Calculated properties

awaruite (Ni3Fe), +4.5% biaxial strain in the (111) plane, other dimensions held / PBEsol+SOC / magnetic moment per atom: 1.2 μB per atom [expt.: unstrained Fe0.25Ni0.75 (Pm-3m): saturation moment per atom = 1.22 μB (single crystal, 300 K, atomically ordered, volume magnetization)]
C16H28CuN2O2 in C2/c / HSE06+D3(BJ) / magnetic moment per atom: 0.0 μB per atom